First-principles data

Task: estimate the PW91 result for a (110) slab of RuFe2Ni (space group P4/mmm) (d_slab = 8.4 Å) (remark: doubtful: it includes the strain energy of another functional's geometry).
Answer: surface energy 1.86 J/m2

Task: estimate the GGA-PBE result for a (001) slab of FeSi-type ruthenium monosilicide (space group P213) (d_slab = 4.7 Å).
Answer: surface energy 1.99 J/m2

Q: What does PBE+D3(BJ) give for a (11-20) slab of ordered Na0.75Li0.25S (space group P-6m2) (d_slab = 8.6 Å) (remark: doubtful: it includes the strain energy of another functional's geometry)?
A: The surface energy is 0.54 J/m2.

Task: estimate the LDA result for a (10-11) slab of 1T-iridium ditelluride (d_slab = 8.6 Å).
Answer: surface energy 0.79 J/m2